Simulation summary

Q: What does r2SCAN give for a Zn atom (bonded to 4 O at 1.91 to 2.07 Å) in amorphous InGaZnO4 (defect-free, quenched sample 1) (remark: such values missed their lab check; a learned potential made the glass)?
A: The ⁶⁷Zn NQCC (C_Q) is 15.3 MHz and the quadrupole asymmetry parameter η is 0.66.